## Na2TiO3 (space group C2/c)
PBEsol results
electron band mass: 2.57 m_e

## ordered Cd0.5Hg0.5Br2, 2D form, +3.2% in-plane uniaxial strain perpendicular to the shortest lattice vector
PBE results
electron band mass: 0.48 m_e

## AlB3N4 (space group Pm, no. 6), +2% strain along [100], no Poisson relaxation
GLLB-SC results
electron band mass: 0.81 m_e

## cubic cesium lead bromide
revPBE results
electron band mass: 0.23 m_e

## galena (lead sulfide), at 3 GPa
PBE results
remark: doubtful: the gap is so narrow that the bands may be inverted
electron band mass: 0.13 m_e
experiment: PbS (halite, Fm-3m) at ambient pressure: electron mass = 0.16 m_e (density-of-states)

## RbKCd2F6 (space group P4/mmm, no. 123)
PBEsol results
electron band mass: 0.43 m_e

## Ga2AlNP2 (space group Imm2, no. 44)
PBE results
electron band mass: 0.10 m_e

## AlNO4 (space group P3121, no. 152)
PBEsol results
electron band mass: 0.56 m_e

## ZnCdSSe (space group Pm), -2% uniaxial strain along [010]
PBEsol results
electron band mass: 0.10 m_e

## titanium orthosilicate (space group C2/m, no. 12), [010] axis strained uniaxially by -1.5%
r2SCAN results
remark: doubtful
electron band mass: 5.18 m_e

## SrPbTi2O6 (space group P4/mmm, no. 123), +2.4% isotropic strain within the (001) plane
PBE results
remark: doubtful
electron band mass: 0.69 m_e

## HfSn2SiO8 (space group Pmmm, no. 47)
r2SCAN results
electron band mass: 0.32 m_e